Simulation summary

[LDA] Ti₃Si₄C₇ (R3m, rhombohedral), Al-for-Si substitution (Al_{Si}) (site 4 of 4), dopant: Al, 25% (remark: doubtful): net spin magnetisation per cell = 0.087 Bohr magnetons, max. atomic spin moment ms = 0.061 Bohr magnetons
[r2SCAN+SOC] Au₈Pt₄Ca (C2/m, monoclinic), neutral Au antisite on the Pt site (Au_{Pt}), relative to the pure elements, supercell of 26 atoms (remark: doubtful: it includes the strain energy of another functional's geometry): ΔEf = 0.06 eV
[HSE03+SOC] (1 1 0) RuNb₄ surface (C2/m, monoclinic), 12.7 Å thin film: WF = 4.07 eV
[GGA-PBEsol] Al₃PAsSb (P3m1, trigonal), Te-for-Sb substitution (Te_{Sb}), at a (0001) biaxial strain of +2.4% (ordered structure's axes), site fraction 1/4: unit-cell parameter a = 4.175 angstrom, c lattice constant = 9.821 angstrom, avg. dopant–NN distance (4 neighbors) = 2.713 angstrom, volumetric strain based on volume per atom = -0.769 %
[GGA-PBEsol] Mg2Ga (P-62m), (10-10) surface, 9.4 Å film: electronic density of states near the Fermi level (within about 0.2 eV) = 0.331 states/eV per atom
[LDA] Cs₂SiH₆ (Fm-3m, cubic), neutral H self-interstitial (Hᵢ), periodic cell with 36 atoms: net spin magnetisation per cell = 0.926 Bohr magnetons, max. atomic spin moment ms = 0.095 Bohr magnetons
[r²SCAN] Rh2In2Sn (P-3m1), (10-10) surface, 3.8 Å film: surface energy σ = 1.40 J/m^2
[EV93] Ni₂PtCo₄ (R3m, rhombohedral): electronic density of states near the Fermi level (within about 0.2 eV) = 1.148 states/eV per atom, spin polarisation of the electronic states near the Fermi level = -74.30 %, max. atomic spin moment ms = 1.861 Bohr magnetons
[r²SCAN] CuLaMg (P-62m, hexagonal), neutral Cu vacancy (V_{Cu}) (9-fold site), periodic cell with 27 atoms: electronic density of states near the Fermi level (within about 0.4 eV) = 0.850 states/eV per atom
[GGA-PBEsol] Al₂Ga₂Pt₃IrZr₄ (Imm2, orthorhombic): volume per atom = 16.7 Å3/atom
[r²SCAN] Ag4GaSn (C2/m), neutral Ga vacancy, 24-atom cell: electronic density of states near the Fermi level (within about 0.4 eV) = 0.296 states/eV per atom
[GGA-PBEsol] Zn₂Cd₄S₅Se (P3m1, trigonal), neutral Cd vacancy (V_{Cd}) (site 2 of 4), relative to the pure elements, supercell of 36 atoms: ΔEf = 3.61 eV
[PET-OMat-S (machine-learned potential)] H₂Cd₂SO₆ (C2/c, monoclinic), Zn-for-Cd substitution (Zn_{Cd}), substitution level 1/8: substitution energy = -0.29 eV
[r²SCAN] (0 1 0) ZrAuInTe₃ surface (P2₁/m, monoclinic), 4.1 Å thin film: electron affinity (EA) = 4.28 eV
[GAM] A15 SnTa₃, Au-for-Sn substitution (Au_{Sn}), substitution level 1/8: electronic density of states near the Fermi level (within about 0.4 eV) = 0.991 states/eV per atom
[vdW-DF3-opt1] La₃CaTe₄ (Cmmm, orthorhombic), neutral Ca antisite on the La site (Ca_{La}) (site 1 of 2), periodic cell with 32 atoms: electronic density of states near the Fermi level (within about 0.4 eV) = 0.526 states/eV per atom
[GGA-PBEsol] (1 1 0) Ni₃Co₄ surface (Immm, orthorhombic), 10.0 Å thin film: calculated bandgap energy = 0.00 eV
[LDA] InSn3Bi (P21/m), (010) surface, 6.0 Å film: electronic density of states near the Fermi level (within about 0.2 eV) = 0.459 states/eV per atom
[SevenNet-0 (machine-learned potential)] (1 0 0) CrThS₃ surface (Pnma, orthorhombic), 14.2 Å thin film (remark: not the ground state): surface energy σ = 0.56 J/m^2
[GFN1-xTB (tight binding)] Mo₂Nb₂S₃Se₅ (P3m1, trigonal), Te-for-Se substitution (Te_{Se}) (site 2 of 5), substitution level 1/15: electronic density of states near the Fermi level (within about 0.4 eV) = 0.551 states/eV per atom
[r²SCAN] Al₅Fe₃ (P4/mmm, tetragonal), neutral Fe vacancy (V_{Fe}) (site 1 of 2), 32-atom supercell, Al-rich conditions (remark: doubtful): ΔEf = 1.04 eV
[r²SCAN] In2Al2As3Sb (Pmm2), Se substituting for As (site 3 of 3), 1 in 12: unit-cell parameter a = 4.240 angstrom, b lattice parameter = 4.285 angstrom, c lattice constant = 12.04 angstrom, avg. dopant–NN distance (4 neighbors) = 2.672 angstrom, volumetric strain based on volume per atom = 1.043 %
[GGA-PBEsol] (0 1 0) Al₅Co₆Nb surface (Cmmm, orthorhombic), 12.2 Å thin film: surface energy σ = 2.04 J/m^2
[HSEsol] (0 0 1) neodymium phosphide surface (Fm-3m, cubic), 5.8 Å thin film: ionization potential (IP) = 3.91 eV